{"formula": "cubic GaP(110)/tetragonal AgGaS₂(110) heterojunction", "xc": "r2SCAN+rVV10", "remark": "this method missed its lab check", "valence band offset E_v(GaP) − E_v(AgGaS₂) [eV]": 0.39, "conduction band offset E_c(GaP) − E_c(AgGaS₂) [eV]": 0.59}
{"formula": "orthorhombic perovskite-type LaInO₃(100)–Cu(001) interface", "xc": "r2SCAN+rVV10", "remark": "this method failed a lab check: a work of adhesion's change between two substrates", "interface separation energy [J m⁻²]": 1.48, "metal–substrate work of adhesion W_a (not exceeding 2σ_metal) [J m⁻²]": 1.48, "Young's contact angle [deg]": 105}